First-principles data

amorphous Y2O3 on amorphous SiO2, model's 50 O atoms bonded to two Si in the amorphous SiO2 in a stack
functional: PBEsol on HSE06 geometries
remark: atoms' shifts narrowly missed their lab check; one small model of the interface; includes this model's interface dipole
average initial-state O 1s core-level shift relative to the mean binding energy inside the amorphous Y2O3: 1.38 eV
minimum initial-state O 1s core-level shift relative to the mean line inside the amorphous Y2O3: 1.02 eV
upper end of the range of initial-state O 1s binding-energy shifts from the average line inside the a-Y2O3: 2.24 eV

amorphous phase of In-Ga-Zn-O with 3:1:2 cation stoichiometry, 12 O atoms (those within 4 Å of the defect) at an O vacancy (charge +2; the missing O was bonded to 3 In and 1 Ga; nearest metals Ga at 2.2 Å, In at 2.3 Å, In at 2.4 Å, In at 2.5 Å and Zn at 3.2 Å)
functional: DFT-r2SCAN
remark: not checked against measurements; a learned potential made the glass; without the cell's charged background, about 0.2 eV higher per unit of positive charge
site-averaged initial-state O 1s CLBE shift relative to the same sites without the defect: 0.39 eV

a-InGaO (In:Ga = 1:1), 16 O atoms (those within 4 Å of the defect) at an O vacancy holding one H (charge +1; as H on metal; the missing O was bonded to 2 In and 2 Ga; nearest metals In at 2.2 Å, Ga at 2.4 Å, Ga at 2.4 Å, In at 2.8 Å and Ga at 3.4 Å)
functional: DFT-r2SCAN
remark: not checked against measurements; a learned potential made the glass; without the cell's charged background, about 0.2 eV higher per unit of positive charge
site-averaged initial-state O 1s CLBE shift relative to the same sites without the defect: -0.03 eV

In2O3 with an amorphous structure, 13 O atoms (those within 4 Å of the defect) at an O vacancy (charge 0; the missing O was bonded to 3 In; nearest metals In at 1.5 Å, In at 1.8 Å, In at 3.0 Å, In at 3.6 Å and In at 3.7 Å)
functional: DFT-r2SCAN
remark: not checked against measurements; a learned potential made the glass
site-averaged initial-state O 1s CLBE shift relative to the same sites without the defect: -0.07 eV

a-GaZnO (Ga:Zn = 1:1), 90 O atoms, defect-free, quenched sample 2
functional: DFT-r2SCAN
remark: not checked against measurements; a learned potential made the glass
initial-state ΔBE(O 1s), avg. of the 29 atoms bonded to 2 Ga + 1 Zn vs. avg. of all O: -0.03 eV
initial-state ΔBE(O 1s), avg. of the 11 atoms bonded to 2 Ga + 2 Zn vs. avg. of all O: 0.35 eV
mean initial-state ΔE_B(O 1s) for the 11 sites with O–Ga coordination number 3 (zero at the mean of all O sites): 0.29 eV
initial-state ΔBE(O 1s), avg. of the 18 atoms bonded to 1 Ga + 2 Zn vs. avg. of all O: -0.39 eV
initial-state ΔBE(O 1s), avg. of the 12 atoms bonded to 1 Ga + 3 Zn vs. avg. of all O: 0.08 eV
mean initial-state ΔE_B(O 1s) for the 5 sites with O–Zn coordination number 4 (zero at the mean of all O sites): -0.07 eV

amorphous InGaZnO4 cooled from the melt at 270 K/ps, 11 non-hydroxyl O atoms (those within 4 Å of the defect) at interstitial H (charge -1; as a hydroxyl; nearest metals Ga at 2.3 Å, Ga at 2.8 Å, In at 3.3 Å, In at 3.3 Å and In at 3.6 Å)
functional: DFT-r2SCAN
remark: not checked against measurements; a learned potential made the glass; metals trap two of the electrons, and in HSE06 such forms are almost never as stable as charge +1; without the cell's charged background, about 0.2 eV higher per unit of positive charge
site-averaged initial-state O 1s CLBE shift relative to the same sites without the defect: -0.06 eV

a-Al2O3/a-InGaZn4O7 stack, model's 7 O atoms bonded to two Al and one Zn in the amorphous Al2O3 in a stack
functional: PBEsol on HSE06 geometries
remark: atoms' shifts narrowly missed their lab check; one small model of the interface; includes this model's interface dipole
average initial-state O 1s core-level shift relative to the mean binding energy inside the amorphous InGaZn4O7: -0.60 eV
minimum initial-state O 1s core-level shift relative to the mean line inside the amorphous InGaZn4O7: -1.06 eV
upper end of the range of initial-state O 1s binding-energy shifts from the average line inside the a-InGaZn4O7: -0.18 eV

amorphous phase of In-Ga-Zn-O with 1:2:1 cation stoichiometry, 99 O atoms, defect-free, quenched sample 3
functional: DFT-r2SCAN
remark: not checked against measurements; a learned potential made the glass
initial-state ΔBE(O 1s), avg. of the 11 atoms bonded to 2 Ga + 1 Zn vs. avg. of all O: 0.03 eV
mean initial-state ΔE_B(O 1s) for the 9 sites with O–Ga coordination number 3 (zero at the mean of all O sites): 0.25 eV
initial-state ΔBE(O 1s), avg. of the 3 atoms bonded to 1 Ga + 2 Zn vs. avg. of all O: -0.31 eV
initial-state ΔBE(O 1s), avg. of the 9 atoms bonded to 2 In + 1 Ga vs. avg. of all O: -0.35 eV
initial-state ΔBE(O 1s), avg. of the 3 atoms bonded to 2 In + 2 Ga vs. avg. of all O: 0.03 eV
initial-state O 1s core-level shift (CLS) averaged over the 5 sites bonded to 2 In, 1 Ga and 1 Zn and referenced to the mean binding energy of all O sites: -0.03 eV